Computed values

1. Sr3Cr2ZrO9 (C2): hybrid DFT (HSE06) theoretical direct band gap 2.44 eV